Computed values

Formula, Space group, experimental value, Method, Result
HoIr3Ge7, R-3c, -, r²SCAN+rVV10, density 11.34 g/cm^3; energy relative to the most stable decomposition products -27 meV/atom; DOS at the Fermi level 0.08 per eV per atom
C15 SrPt2, -, density 13.65 g/cm³ (Cu2Mg type (C15)), DFT (r2SCAN), density 13.27 g/cm^3; energy relative to the most stable decomposition products -74 meV/atom; crystal binding energy relative to isolated atoms 5.33 eV/atom; DOS at the Fermi level 0.67 per eV per atom
calcium carbide (CaC2), I4/mmm, density 2.2 g/cm³ (tetragonal), DFT (r2SCAN), density 2.23 g/cm^3; energy relative to the most stable decomposition products 94 meV/atom; crystal binding energy relative to isolated atoms 5.91 eV/atom
MgBe2Te3, Imm2, -, r²SCAN+rVV10, density 4.58 g/cm^3; energy relative to the most stable decomposition products 43 meV/atom; crystal binding energy relative to isolated atoms 3.46 eV/atom
SrAs2S4, P1, -, DFT (r2SCAN), density 3.29 g/cm^3; energy relative to the most stable decomposition products 51 meV/atom
Ba2YCu3O7, Pmmm, density 6.383 g/cm³ (X-ray density), DFT (PBEsol), density 6.58 g/cm^3; energy relative to the most stable decomposition products 5 meV/atom; DOS at the Fermi level 0.28 per eV per atom
BaGd2O4, Pnma, -, DFT (r2SCAN), density 7.57 g/cm^3; energy relative to the most stable decomposition products -32 meV/atom; crystal binding energy relative to isolated atoms 6.54 eV/atom
Y2SnSe, I41/amd, -, DFT (r2SCAN), density 5.70 g/cm^3; energy relative to the most stable decomposition products -5 meV/atom; crystal binding energy relative to isolated atoms 4.98 eV/atom; DOS at the Fermi level 0.16 per eV per atom
RbTe, P63/mmc, -, DFT (r2SCAN), density 3.81 g/cm^3; energy relative to the most stable decomposition products 33 meV/atom; crystal binding energy relative to isolated atoms 2.50 eV/atom; DOS at the Fermi level 0.87 per eV per atom
fcc calcium, -, "density 1550 kg/m³ (α fcc, 298 K), cohesive energy 1.85 eV per atom (heat of atomization)", DFT (r2SCAN), density 1.55 g/cm^3; energy relative to the most stable decomposition products 0 meV/atom; crystal binding energy relative to isolated atoms 2.09 eV/atom; DOS at the Fermi level 1.24 per eV per atom
Sc4GeTe4, P-3m1, -, r²SCAN+D4, density 5.23 g/cm^3; DOS at the Fermi level 0.096 per eV per atom
CsLaZnTe3, Cmcm, "density 5.248 g/cm³ (orthorhombic, 153 K, calculated from X-ray cell)", DFT (r2SCAN), density 5.01 g/cm^3; energy relative to the most stable decomposition products -5 meV/atom; crystal binding energy relative to isolated atoms 3.52 eV/atom
Ti6Al2C, P-3m1, -, DFT (r2SCAN), density 4.23 g/cm^3; energy relative to the most stable decomposition products 26 meV/atom; crystal binding energy relative to isolated atoms 5.24 eV/atom; DOS at the Fermi level 0.77 per eV per atom
KSbP2S6, P21, -, r²SCAN+rVV10, density 2.82 g/cm^3; energy relative to the most stable decomposition products -28 meV/atom; crystal binding energy relative to isolated atoms 3.51 eV/atom
Nd11Ru4In9, Cmmm, -, DFT (r2SCAN), density 7.99 g/cm^3; energy relative to the most stable decomposition products -17 meV/atom; DOS at the Fermi level 0.73 per eV per atom
ScSbS3, P21/m, -, r²SCAN+rVV10, density 3.76 g/cm^3; energy relative to the most stable decomposition products 48 meV/atom; crystal binding energy relative to isolated atoms 4.47 eV/atom
cementite-type tricobalt carbide, -, density 8.07 g/cm³ (X-ray density), DFT (r2SCAN), density 8.69 g/cm^3; energy relative to the most stable decomposition products 234 meV/atom; crystal binding energy relative to isolated atoms 5.21 eV/atom; DOS at the Fermi level 0.82 per eV per atom
K2CO3, P63/mmc, "K2CO3 (monoclinic, P21/c): density 2.43 g/cm³ (given as specific gravity)", DFT (r2SCAN), density 2.36 g/cm^3; energy relative to the most stable decomposition products 15 meV/atom; crystal binding energy relative to isolated atoms 4.86 eV/atom
Nb5W3, P4/mmm, -, DFT (r2SCAN), density 12.33 g/cm^3; energy relative to the most stable decomposition products 15 meV/atom; crystal binding energy relative to isolated atoms 7.04 eV/atom; DOS at the Fermi level 0.85 per eV per atom
CsNdZnTe3, Cmcm, "density 5.45 g/cm³ (orthorhombic, 153 K, calculated from X-ray cell)", DFT (r2SCAN), density 5.20 g/cm^3; energy relative to the most stable decomposition products -9 meV/atom
Fe5Ni2, R-3m, -, DFT (r2SCAN), density 8.19 g/cm^3; energy relative to the most stable decomposition products 50 meV/atom; crystal binding energy relative to isolated atoms 4.68 eV/atom; DOS at the Fermi level 0.80 per eV per atom
ScInS3, I41/amd, -, r²SCAN+rVV10, density 3.68 g/cm^3; energy relative to the most stable decomposition products 34 meV/atom; crystal binding energy relative to isolated atoms 4.68 eV/atom
ordered In1.5Ga0.5O3, R-3, -, DFT (r2SCAN), density 6.94 g/cm^3; energy relative to the most stable decomposition products 20 meV/atom; crystal binding energy relative to isolated atoms 4.60 eV/atom
Ca3Ge9B36C, R3m, -, DFT (r2SCAN), density 3.84 g/cm^3; energy relative to the most stable decomposition products -7 meV/atom; crystal binding energy relative to isolated atoms 5.77 eV/atom
AgGa2AsSe2, I-4m2, -, r²SCAN+rVV10, density 5.56 g/cm^3; energy relative to the most stable decomposition products 24 meV/atom; crystal binding energy relative to isolated atoms 3.40 eV/atom
CaGe3Se4, Pm, -, r²SCAN+rVV10, density 4.94 g/cm^3; energy relative to the most stable decomposition products 65 meV/atom; crystal binding energy relative to isolated atoms 3.85 eV/atom
Rb2Te3O7, P-1, -, DFT (r2SCAN), density 4.74 g/cm^3; crystal binding energy relative to isolated atoms 3.69 eV/atom
CuGaGeTe4, I-4, -, r²SCAN+rVV10, density 5.85 g/cm^3; energy relative to the most stable decomposition products -5 meV/atom; crystal binding energy relative to isolated atoms 3.22 eV/atom
Zr2Se3, C2/m, -, r²SCAN+rVV10, density 6.09 g/cm^3; energy relative to the most stable decomposition products 11 meV/atom; crystal binding energy relative to isolated atoms 5.60 eV/atom; DOS at the Fermi level 0.49 per eV per atom
brownmillerite tetracalcium aluminoferrite, -, density 3.77 g/cm³ (printed as relative density), r²SCAN+U, density 3.73 g/cm^3; energy relative to the most stable decomposition products -1 meV/atom
Li6UPd12, R-3, -, DFT (r2SCAN), density 9.12 g/cm^3; energy relative to the most stable decomposition products 37 meV/atom; crystal binding energy relative to isolated atoms 3.79 eV/atom; DOS at the Fermi level 0.30 per eV per atom
HfZrRu2, Fm-3m, -, DFT (r2SCAN), density 11.47 g/cm^3; energy relative to the most stable decomposition products 2 meV/atom; DOS at the Fermi level 0.19 per eV per atom